crystal  symmetry  system  functional  remark  result
AlRh3NiSi3  R3, rhombohedral  -  r2SCAN  -  formation energy -0.82 eV/atom
V2LiF5  Imm2, orthorhombic  -  r2SCAN+U  -  volume 11.6 Å³/atom
Pb3B4O6F6  P1, triclinic  -  PBEsol  -  formation energy -2.39 eV/atom
CaBaCs2Cl6  Fm-3m, cubic  -  DD-r2SCANH with spin-orbit coupling  -  excess of the least direct gap over the band gap by DD-r2SCANH 0.00 eV
KPo  P6_3/mmc, hexagonal  -  r2SCAN+rVV10  -  volume 44.1 Å³/atom
Mn6CdO8  Fm-3m, cubic  -  r2SCAN  -  largest atomic moment 3.99 μB; magnetisation 0.66 T; size of the spin polarisation at Fermi level 35 %; lead of parallel spins over the best other order -50 meV per magnetic atom
EuBiO2Br2  P4mm  -  r2SCAN+rVV10  -  density 7.49 g/cm³; energy above competing phases 2 meV/atom; cohesive energy 4.29 eV/atom; states at Fermi level 0.42 per eV per atom
CrMn2NaO6  C2/c, monoclinic  -  PBEsol  -  volume 11.8 Å³/atom
Co2Se3S12  R3, rhombohedral  -  PBE  -  volume 26.1 Å³/atom
Pd4NaS8  P-1, triclinic  spin-restricted  r2SCAN  -  formation energy -0.38 eV/atom
TiAuCsTeSe2  Cmcm, orthorhombic  -  r2SCAN+rVV10  the magnetic order is undecided  net magnetic moment 0.00 μB/atom
ThAcS3  Pnma, orthorhombic  -  r2SCAN+rVV10  -  volume 25.0 Å³/atom